r²SCAN+rVV10 predicts that ordered BeTe0.75Se0.25 (space group P-4m2, No. 115) has a compression modulus of 65 GPa. r2SCAN meta-GGA predicts that Sr3Bi2O (space group Pbam, No. 55) has a compression modulus of 35 GPa. r2SCAN meta-GGA predicts that Ti2MoIr (space group Fm-3m) has a compression modulus of 221 GPa. r²SCAN+rVV10 gives Co4Ni3 (space group P6_3/m, No. 176) a compression modulus of 232 GPa. r²SCAN+U predicts that MgMnP2O7 (space group C2, No. 5) has a compression modulus of 126 GPa. r²SCAN+rVV10 predicts that La4O4Se3 (space group Amm2, No. 38) has a compression modulus of 84 GPa. r²SCAN+rVV10 predicts that B4C (space group Cm) has a compression modulus of 248 GPa. When B4C (R-3m) is measured, the bulk modulus is 253.7 GPa (298 K). r2SCAN meta-GGA predicts that YFeSi (space group P4/nmm) has a compression modulus of 95 GPa. r²SCAN+rVV10 predicts that Hg3Te2Br2 (space group I2_13, No. 199) has a compression modulus of 23 GPa. r²SCAN+rVV10 predicts that bcc Fe (space group Im-3m) has a compression modulus of 183 GPa. Experiment gives Fe (Im-3m) a bulk modulus of 160 GPa (approximate). r²SCAN+rVV10 gives RbTlTiO3 (space group Pnma) a compression modulus of 30 GPa. r2SCAN meta-GGA predicts that TbZnSbO (space group P4/nmm, No. 129) has a compression modulus of 75 GPa. r2SCAN meta-GGA predicts that Ag2CdGeTe2Se2 (space group C2, No. 5) has a compression modulus of 45 GPa. r²SCAN+rVV10 predicts that Sb4Te2Se (space group R-3m, No. 166) has a compression modulus of 33 GPa. r²SCAN+rVV10 gives RbBS2 (space group R-3c) a compression modulus of 19 GPa. r2SCAN meta-GGA predicts that Sc2VIr5B2 (space group P4/mbm) has a compression modulus of 252 GPa.